Calculated properties

With r2SCAN+rVV10, we obtain for a gain peak (mostly the symmetric C-H stretch of CH3 bonded to N) in the infrared difference spectrum (after less before, reacting groups only, field normal to the surface, 20 cm-1 line width) of the step Ta(NMe2)5 → Ta(NMe2)4* + NMe2* on clean Ru(0001) (cell area 1.0 nm²) (remark: not checked against measurements; the product may have lower forms) an IR intensity gain per cell, expressed as a single line of equal peak height of 170 km/mol. Calculations on a gain peak (mostly the symmetric Sn-H stretch of SnH3 bonded to Si) in the infrared difference spectrum (after less before, reacting groups only, field normal to the surface, 20 cm-1 line width) of the step SnH4(g) → SnH3* + H* (at an adatom and the nearest rest atom (bare Si and bare Si)) on clean Si(111)-(2×2) adatom surface (cell area 1.5 nm²) with r2SCAN+rVV10 (remark: not checked against measurements; the product may have lower forms) yield an IR intensity gain per cell, expressed as a single line of equal peak height of 41 km/mol.